At the r2SCAN+rVV10 level, Fr2YAgCl6 [Fm-3m, #225] shows an electron effective mass m* of 0.41 m_0.